Simulation summary

NaLa2AlS5 in Cmc2_1 | r²SCAN with spin–orbit coupling | hole-band spin splitting: 0.00 meV | spin-orbit-induced spin splitting in the conduction band: 1 meV
Rb2(H3PO4)(SeO4) in Pc | r²SCAN with spin–orbit coupling | hole-band spin splitting: 0.00 meV | spin-orbit-induced spin splitting in the conduction band: 0.00 meV
C10H12N6O2 in P2_1/c | r²SCAN with spin–orbit coupling | hole-band spin splitting: 0.00 meV | coefficient α of the SOC-induced valence-band spin splitting: 0.00 eV Å | spin-orbit-induced spin splitting in the conduction band: 0.00 meV | spin-splitting coefficient α for conduction electrons: 0.00 eV Å
Rb2Tl2S3 in C2/m | r²SCAN with spin–orbit coupling | hole-band spin splitting: 0.00 meV | coefficient α of the SOC-induced valence-band spin splitting: 0.00 eV Å | spin-orbit-induced spin splitting in the conduction band: 0.00 meV | spin-splitting coefficient α for conduction electrons: 0.00 eV Å
Cs2AsTe3 in P2_1/c | r²SCAN with spin–orbit coupling | hole-band spin splitting: 0.00 meV | coefficient α of the SOC-induced valence-band spin splitting: 0.00 eV Å | spin-orbit-induced spin splitting in the conduction band: 0.00 meV | spin-splitting coefficient α for conduction electrons: 0.00 eV Å
C24H20I2N4O10 in P-1 | r²SCAN with spin–orbit coupling | hole-band spin splitting: 0.00 meV | coefficient α of the SOC-induced valence-band spin splitting: 0.00 eV Å | spin-orbit-induced spin splitting in the conduction band: 0.00 meV | spin-splitting coefficient α for conduction electrons: 0.00 eV Å
Ca2PbZrO6 in R3 | r²SCAN with spin–orbit coupling | hole-band spin splitting: 13 meV | spin-orbit-induced spin splitting in the conduction band: 0.00 meV
K2YF5 in Pnma | r²SCAN with spin–orbit coupling | hole-band spin splitting: 0.00 meV | coefficient α of the SOC-induced valence-band spin splitting: 0.00 eV Å | spin-orbit-induced spin splitting in the conduction band: 0.00 meV | spin-splitting coefficient α for conduction electrons: 0.00 eV Å
BiScSe3 in R3m | r²SCAN with spin–orbit coupling | hole-band spin splitting: 85 meV | coefficient α of the SOC-induced valence-band spin splitting: 0.84 eV Å | spin-orbit-induced spin splitting in the conduction band: 270 meV | spin-splitting coefficient α for conduction electrons: 2.3 eV Å
Mg4SnS6 in Cc | r²SCAN with spin–orbit coupling | hole-band spin splitting: 4 meV | spin-orbit-induced spin splitting in the conduction band: 0.00 meV | spin-splitting coefficient α for conduction electrons: 0.07 eV Å
NaLi2AlF6 in R3 | r²SCAN with spin–orbit coupling | hole-band spin splitting: 2 meV | spin-orbit-induced spin splitting in the conduction band: 0.00 meV
KLaGeS4 in P2_1 | r²SCAN with spin–orbit coupling | hole-band spin splitting: 0.00 meV | spin-orbit-induced spin splitting in the conduction band: 0.00 meV
C15H15NO in P2_1 | r²SCAN with spin–orbit coupling | hole-band spin splitting: 0.00 meV | spin-orbit-induced spin splitting in the conduction band: 0.00 meV
Cs4CdP2 in R-3m | r²SCAN with spin–orbit coupling | hole-band spin splitting: 0.00 meV | coefficient α of the SOC-induced valence-band spin splitting: 0.00 eV Å | spin-orbit-induced spin splitting in the conduction band: 0.00 meV | spin-splitting coefficient α for conduction electrons: 0.00 eV Å
Ba3Sb2(PO4)4 in C2/c | r²SCAN with spin–orbit coupling | hole-band spin splitting: 0.00 meV | coefficient α of the SOC-induced valence-band spin splitting: 0.00 eV Å | spin-orbit-induced spin splitting in the conduction band: 0.00 meV | spin-splitting coefficient α for conduction electrons: 0.00 eV Å
CsRb3I4 in Cmmm | r²SCAN with spin–orbit coupling | hole-band spin splitting: 0.00 meV | coefficient α of the SOC-induced valence-band spin splitting: 0.00 eV Å | spin-orbit-induced spin splitting in the conduction band: 0.00 meV | spin-splitting coefficient α for conduction electrons: 0.00 eV Å
BiCdSe2Br in Pnma | r²SCAN with spin–orbit coupling | hole-band spin splitting: 0.00 meV | coefficient α of the SOC-induced valence-band spin splitting: 0.00 eV Å | spin-orbit-induced spin splitting in the conduction band: 0.00 meV | spin-splitting coefficient α for conduction electrons: 0.00 eV Å
CsRbSiSe2S in C2/m | r²SCAN with spin–orbit coupling | hole-band spin splitting: 0.00 meV | coefficient α of the SOC-induced valence-band spin splitting: 0.00 eV Å | spin-orbit-induced spin splitting in the conduction band: 0.00 meV | spin-splitting coefficient α for conduction electrons: 0.00 eV Å
C15H10Br4N2 in P-1 | r²SCAN with spin–orbit coupling | hole-band spin splitting: 0.00 meV | coefficient α of the SOC-induced valence-band spin splitting: 0.00 eV Å | spin-orbit-induced spin splitting in the conduction band: 0.00 meV | spin-splitting coefficient α for conduction electrons: 0.00 eV Å
K2BaPbF8 in P2/m | r²SCAN with spin–orbit coupling | hole-band spin splitting: 0.00 meV | coefficient α of the SOC-induced valence-band spin splitting: 0.00 eV Å | spin-orbit-induced spin splitting in the conduction band: 0.00 meV | spin-splitting coefficient α for conduction electrons: 0.00 eV Å
C3H16F7N in P6_3 | r²SCAN with spin–orbit coupling | hole-band spin splitting: 2 meV | spin-orbit-induced spin splitting in the conduction band: 0.00 meV
Cu3VSe2S2 in Cmm2 | r²SCAN with spin–orbit coupling | hole-band spin splitting: 0.00 meV | coefficient α of the SOC-induced valence-band spin splitting: 0.11 eV Å | spin-orbit-induced spin splitting in the conduction band: 0.00 meV
NaSbF4 in P2_1/c | r²SCAN with spin–orbit coupling | hole-band spin splitting: 0.00 meV | coefficient α of the SOC-induced valence-band spin splitting: 0.00 eV Å | spin-orbit-induced spin splitting in the conduction band: 0.00 meV | spin-splitting coefficient α for conduction electrons: 0.00 eV Å
La2OTe2 in Ibam | r²SCAN with spin–orbit coupling | hole-band spin splitting: 0.00 meV | coefficient α of the SOC-induced valence-band spin splitting: 0.00 eV Å | spin-orbit-induced spin splitting in the conduction band: 0.00 meV | spin-splitting coefficient α for conduction electrons: 0.00 eV Å